compound  space group  system  functional  result
Hg2GaAl  C2/m  -  hybrid DFT (HSE06)  computed E_gap 0.0 eV
monoclinic Li2CdSnSe2Te2  C2  -  DFT (PBEsol)  formation energy from the elements -0.6 eV/atom
monoclinic MgCdSi2Sb2As2  C2  -  PET-OMAD-S (machine-learned potential)  shear modulus (VRH average) 22.35 GPa; aggregate Young's modulus Y (VRH) 58.81 GPa; highest phonon frequency at q = 0 for the cell used in the calculation 357.1 cm⁻¹; alloy formation enthalpy from the I-4 parent compounds MgCdSi2As4 and MgCdSi2Sb4 19.18 meV atom⁻¹; Poisson's ratio νH in the Hill approximation 0.316; polycrystalline longitudinal elastic wave velocity vl 4.250 km s⁻¹
rhombohedral Mg2SSe  R-3m  (0001) biaxial strain, ε∥ = +1%, ε⊥ = 0  RS-DDH  computed direct band gap 3.827 eV